Computed values

Formula & Symmetry & Functional & Formation energy from the elements [eV atom⁻¹] \\
\hline
V$_{3}$TaO$_{10}$ & Pc & r²SCAN+U & -2.48 \\
GaMgF$_{3}$ & P4mm & r2SCAN meta-GGA & -2.90 \\
Al$_{5}$Ga$_{3}$Nb$_{2}$Si$_{2}$ & P321 & DFT (PBEsol) & -0.23 \\
Sc$_{2}$NS & R$\bar{3}$m & r2SCAN meta-GGA & -2.11 \\
GaTl$_{2}$Ge$_{2}$Si$_{2}$BO$_{12}$ & I4$_{1}$ & r2SCAN meta-GGA & -2.17 \\
V$_{2}$TiO$_{6}$ & P4$_{2}$/m & r²SCAN+U & -2.73 \\
BiBa$_{2}$F$_{2}$ & I4/mmm & r²SCAN+rVV10 & -2.97 \\
AlGa$_{2}$ZnLaP$_{4}$O & P6$_{3}$mc & DFT (PBEsol) & -1.03 \\
Sr15LaBi12Br4 & P2 & r²SCAN+rVV10 & -1.27 \\
V2Ir2Ge9 & Imm2 & r2SCAN meta-GGA & -0.23 \\
spinel magnesium scandium sulfide & - & r²SCAN+rVV10 & -2.07 \\
Li$_{2}$B$_{3}$C$_{13}$ & P$\bar{6}$m2 & r2SCAN meta-GGA & -0.07 \\
ScMoB4 & Pbam & r2SCAN meta-GGA & -0.66 \\
Fe2CoAl & F-43m & r2SCAN meta-GGA & -0.22 \\
ZnBi$_{3}$Ge$_{3}$As$_{5}$O$_{24}$ & P3 & HSE06 hybrid DFT & -1.39 \\
GaSiCN & P3m1 & HSE06 hybrid DFT & -0.42 \\